RPBE//rev-vdW-DF2 run on the reaction CH3CH2CH3* → CH3CHCH3* + H* on Al/Cu-terminated θ-CuAl2(101) finished: transition-state energy relative to the gas-phase reactant = 1.90 eV
HSE06-D3(BJ)//r²SCAN+rVV10 with a CCSD(T) cluster correction run on α-quartz SiO2(0001) slab at a geminal hydroxyl coverage of 9.7 OH/nm², etch step (*O)SiF3 + FNO(g) → *ONO + SiF4(g) (FNO breaking the last Si-O back bond; once the site has reacted with 1 HF), periodic slab with a lateral area of 1.44 nm² (remark: r2SCAN+rVV10 missed its lab check on barriers; a lower path may exist) finished: activation barrier from an intermediate = 1.10 eV, ETS (relative to separated reactants) = 0.78 eV, reverse activation energy relative to the adsorbed products = 0.92 eV, effective activation energy Ea,eff (largest rise from any state to any subsequent state, desorption included) = 1.10 eV
RPBE//rev-vdW-DF2 run on adsorbed SiCl2SiCl3 on the silicon-terminated (210) surface of HfSi (indexed with b < c < a) (remark: the same calculation in rev-vdW-DF2 missed its lab check; some starts fell apart, so it may be short-lived) finished: formation energy (gas-phase references: HCl, SiH4, H2) = -4.24 eV
HSE06 on r²SCAN geometries run on non-crystalline In–Ga–Zn oxide with [In]:[Ga]:[Zn] = 3:1:1, Zn atom (bonded to 4 O; 2.38 Å from the defect) at an O vacancy holding two H (charge +2; as one H on metal and a hydroxyl; the missing O was bonded to 3 In and 1 Zn; nearest metals In at 2.1 Å, In at 2.2 Å, Zn at 2.7 Å, In at 2.7 Å and Zn at 2.9 Å) (remark: such values missed their lab check; a learned potential made the glass) finished: ⁶⁷Zn quadrupolar coupling constant C_Q = 21.3 MHz
r²SCAN on HSE06 geometries run on monoclinic HfO2 (space group P21/c), Sr on the Hf site paired with an O vacancy (SrHf–VO), charge +1, spin 1/2, on the O site with 3 Hf at a mean 2.08 Å, about C1 symmetry, nucleus: O with 3 Hf at 2.05 to 2.19 Å, 2.38 Å from the atom with the most spin (remark: this charge is never the stable one; in a test radical the isotropic part was over 25% off the all-electron value) finished: isotropic part of the ¹⁷O hyperfine tensor = -46.8 MHz, anisotropic part b of the ¹⁷O hyperfine interaction (A∥ = a_iso + 2b) = -41.0 MHz
HSE06 on r²SCAN geometries run on non-crystalline In–Ga–Zn oxide with [In]:[Ga]:[Zn] = 1:3:2, Zn atom (bonded to 5 O; 3.99 Å from the defect) at an O vacancy (charge 0; the missing O was bonded to 2 Ga and 1 Zn; nearest metals Ga at 1.5 Å, Ga at 1.5 Å, Zn at 2.0 Å, Ga at 2.9 Å and Zn at 3.5 Å) (remark: such values missed their lab check; a learned potential made the glass) finished: ⁶⁷Zn quadrupolar coupling constant C_Q = 20.8 MHz
rev-vdW-DF2 with HSE06 band edges run on HfZrO4 (space group Cmmm), Re on Hf's site, with the pure elements as reservoirs (remark: not checked against measurements) finished: formation energy for EF in the middle of the band gap = 7.21 eV, most stable charge state with the Fermi level at midgap = 1 e
PBEsol on HSE06 geometries run on wurtzite AlN (space group P63mc), Sr on the Al site (SrAl), charge +2, spin 3/2, about Cs symmetry, nucleus: Al with 4 N at 1.85 to 1.92 Å, 1.92 Å from the atom with the most spin, mean of 2 alike (remark: the ground state is unsure; the isotropic part lacks core polarization) finished: isotropic ²⁷Al HFCC = -6.17 MHz, ²⁷Al anisotropic hyperfine constant b (A∥ = a + 2b) = 0.20 MHz
HSE06 ΔSCF on r²SCAN+rVV10 geometries run on hydroxylated h-La2O3(0001) with 10.0 OH nm⁻², surface O atom (bonded to 3 La, and to Al of the adsorbate; 0.3 Å below the adsorbate-free surface's top heavy atom) beside the adsorbed product of the step O-AlCl2* + H2O → O-AlCl(OH)* + HCl (earlier: AlCl3 monomer binds at O-H and loses Cl as HCl), at a coverage of 0.83/nm² (remark: its lab check passed, but had no case like this; one of several forms of this termination; the surface is metastable, as it has a lower form; the substrate's O line converged slowly; the product may have lower forms; a little less sure, as it converged slowly) finished: O 1s chemical shift referenced to the substrate's own O 1s line = 0.77 eV
r²SCAN molecular dynamics run on cubic AlAs (space group F-43m), primary knock-on arsenic atom, E_PKA = 13.1 eV, single run, coordination 4 Al, 144-atom box, 0 K, recoil angle ≈3° to [100] and 52° to a PKA-to-neighbor bond vector, impact parameter b = 1.9 Å for Al 4.3 Å ahead finished: displacement of the primary knock-on atom from its lattice site at 6.91 fs = 0.40 Å, displacement of the primary knock-on atom from its lattice site at 8.91 fs = 0.51 Å, displacement of the primary knock-on atom from its lattice site at 13.05 fs = 0.73 Å, displacement of the primary knock-on atom from its lattice site at 19.72 fs = 1.06 Å, displacement of the primary knock-on atom from its lattice site at 27.12 fs = 1.39 Å, displacement of the primary knock-on atom from its lattice site at 41.44 fs = 1.94 Å
optB88-vdW on rev-vdW-DF2 geometries run on pristine Au(111), ordered monolayer of the phosphonic acid C11H25O4P (R-PO(OH)2 → RPO3H* + ½ H2, R = 11-hydroxyundecyl), grafting density 3.43 molecules/nm², 1 per simulation cell (remark: this kind of calculation missed its lab check; such changes were mostly too negative; noisy by about 0.05 eV; without the herringbone reconstruction) finished: ΔΦ = 0.13 eV
DD-r²SCAN run on tetragonal ZrSiO4 (space group I41/amd), P on the Si site paired with Y on the Zr site (PSi–YZr), global-minimum configuration found for each charge state (remark: the pair may not be bound; not checked against measurements) finished: Ω_rel for q = -2 with EF at the valence-band maximum = 13.6 Å^3, relaxation volume of the defect with charge -2, electron chemical potential at the CBM = 5.0 Å^3, gradient of formation energy against tensile biaxial strain, (001) plane, charge -2, p-type limit (EF at VBM) = -177 meV/%, strain derivative of the defect formation energy for uniaxial stress along [100] (tensile strain positive), charge state -2, EF at the VBM, minimum over defect orientations = -87 meV/%, strain coefficient of the formation energy (tension positive) for uniaxial loading along [100] with free lateral relaxation, most positive over orientations, charge -2, Fermi level at EV = -81 meV/%